First-principles data

Formula & Space group & Theory & Remark & Energy of mixing from KLi3PbO4 and NaLi3PbO4 in the P-1 structure [meV/atom] \\
\hline
KNaLi6Pb2O8 & P1 & AM05 & doubtful: it includes the strain energy of another functional's geometry & 5.994 \\